## Li2BaCaSbAs (#12)
SCAN+rVV10 results
remark: doubtful: it includes the strain energy of another functional's geometry
enthalpy of mixing ΔH_mix from the P-3m1 end members Li2BaCaAs2 and Li2BaCaSb2: 15.63 meV per atom